DFT results

Q: What does PBEsol ΔSCF on r²SCAN+rVV10 geometries give for an F atom (bonded to C; one of 3 alike) of intact adsorbed CF4 on hydroxylated ($\bar{1}$11) surface of monoclinic HfO$_2$ with 2.3 terminal and 2.3 bridging OH groups per nm² (adsorption density 0.76 nm⁻²) (remark: its lab check passed, but had no case like this)?
A: The core-level F 1s binding energy (from the vacuum level of the adsorbate-free surface, calibrated to one measured line) is 694.52 eV.